DFT results

Q: What does DLPNO-CCSD(T)/CBS//B3LYP-D4 plus ωB97M-V/SMD solvation give for the aqueous reaction H2SO4 + Sn(OH)2(CH3)(OSn(OH)2(CH3)) → Sn(OH)3(CH3) + Sn(OH)2(CH3)(OS(O)2(OH)) (purely implicit solvation in pure water, undissociated molecules at 1 M) (remark: checked against only a few measurements)?
A: The reaction Gibbs energy Δ_rG at 25 °C is -35.8 kJ/mol.

Task: estimate the a mean-field microkinetic model on rev-vdW-DF2 (worse than guessing on published processes) result for thermal ALD of IrAl on the Al/Ir-terminated (110) surface of IrAl (first half-cycle IrH(PF₃)₄, second half-cycle AlH₃(N(CH₃)₃)) (doses: 10 Pa for 2 s then 100 Pa for 10 s, with 5 s purges) (remark: this model missed its lab check; growth from the precursor alone may be false; the cycles deposit an excess of the co-reactant's metal, with solid AlN favoured; the co-reactant alone keeps depositing its own metal).
Answer: net Al growth per cycle at 100 °C 1.9 atoms/nm² and net Ir growth per cycle at 100 °C 0.00 atoms/nm²

Task: estimate the r2SCAN with a full core hole result for an O atom (neighbours Ga at 1.92 Å (which has 5 O), In at 2.08 Å (5 O), In at 2.11 Å (5 O)) in amorphous ternary oxide containing indium and gallium in a mole ratio of 3 to 1 (quenched structure 1, no defects, broadening of 1 eV, energy axis shifted so the ZnO peak matches experiment) (remark: such values missed their lab check; a learned potential made the glass).
Answer: leading-edge position of the O K-edge XAS at σ_abs = 0.25 Mb 531.60 eV, intensity-weighted mean energy of the O K-edge absorption (528–548 eV) 538.30 eV, photon energy of the 1st of 4 absorption maxima at the oxygen K edge 533.0 eV, O K-edge absorption peak energy (2nd of 4 peaks) 534.7 eV, energy of the 3rd of 4 absorption maxima at the oxygen K edge 538.4 eV and O K-edge XAS peak position (4th of 4 peaks) 540.5 eV

Q: What does HSE06-D3(BJ)//r2SCAN+rVV10 give for the reaction N-H* + Hf(MeCp)2Me(OMe) → N-Hf(MeCp)2(OMe)* + CH4 (Hf(MeCp)2Me(OMe) = methoxo(methyl)bis(methylcyclopentadienyl)hafnium) at a full inhibitor layer of acetylacetone (enol) (bound by Hacac + NH2* → C5H7O2* + NH3; 3.4 per nm²), less one molecule per cell, on amorphous Si3N4 with 4.3 NH2 and 4.3 NH per nm² (1.16 nm² cell) (remark: not checked against measurements; an unconfirmed saddle; its edge-sharing tetrahedra may be unusually reactive; one patch of a glass that a learned potential made; the slab has a lower form)?
A: The ΔE‡ relative to the separated reactants is 1.49 eV, the activation energy from the adsorbed state is 2.43 eV and the shift of the transition-state energy by the inhibitor, inhibited less uninhibited surface, each at its best site is 1.57 eV.

Q: What does hybrid DFT (HSE06) give for the complex formed by an Al-site vacancy and Al-site Ge in corundum (aluminum oxide) (charge +1, spin 3/2, about C3 symmetry, nucleus: Ge with 6 O at 1.86 to 1.94 Å, part of the defect, 3.82 Å from the atom with the most spin) (remark: a state with opposed spins is lower; the ground state is unsure)?
A: The ⁷³Ge NQCC (eQV_zz/h) is -6.17 MHz, the quadrupolar asymmetry parameter η_Q is 0.00, the N↑ − N↓ in the atom's Voronoi cell is 0.000 electrons and the PAW-sphere p spin population of the atom is -0.001 electrons.

Q: What does rev-vdW-DF2 give for an ordered monolayer of the alkene C20H40 (Si-H* + R-CH=CH2 → Si-CH2CH2R*, R = octadecyl) on Si(111), with one H on each top Si atom (3.91 molecules per nm², 2 per cell) (remark: not checked against measurements)?
A: The energy change per molecule on reaction of the gas with the uncoated surface (negative if energy is released) is -2.88 eV and the areal reaction energy ΔE/A (uncoated surface and gas as reference, ΔE < 0 favorable) is -11.2 eV/nm².

Task: estimate the r2SCAN-D4//ωB97X-D3(BJ) result for the gas-phase dissociation GeCl(OMe) → Ge(OMe) + Cl (remark: not checked against measurements).
Answer: 0 K bond dissociation energy 4.34 eV

Task: estimate the PBEsol on HSE06 geometries result for the complex formed by O-site N and O-site N in β-gallium(III) oxide (charge -1, spin 1/2, on the O site with 3 Ga at a mean 1.87 Å and the O site with 3 Ga at a mean 1.87 Å, about C2h symmetry, nucleus: O with 4 Ga at 1.88 to 2.15 Å, 2.88 Å from the atom with the most spin, mean of 4 alike) (remark: this charge is never the stable one).
Answer: isotropic ¹⁷O hyperfine constant A_iso 3.14 MHz, uniaxial hyperfine constant b of the oxygen-17 nucleus (A∥ = a + 2b) -0.18 MHz and N↑ − N↓ in the atom's Voronoi cell -0.002 electrons